Simulation summary

## Cd2Zn3HgS5Te (P1)
HSE06 results
energy of mixing from Cd2Zn4S5Te and Cd2Hg4S5Te in the P3 structure: -4.462 meV/atom